PET-MAD-S 1.6 (machine-learned potential) gives orthorhombic W2B2C (Imm2, No. 44) (remark: doubtful: the cell and its end members may not have kept one structure) an energy of mixing from W2B3 and W2C3 in the Imm2 structure of 225.5 meV/atom.